Computed values

| crystal | functional | remark | E$_{th}$ (thermochemical, 0 K) [eV] |
|---|---|---|---|
| gas-phase electron-impact dissociative ionization e + RuBr(CO)$_{3}$ → Ru(CO)$_{3}$⁺ + Br + 2e | PBE0-D3(BJ)//ωB97X-D3(BJ) | not checked against measurements | 10.53 |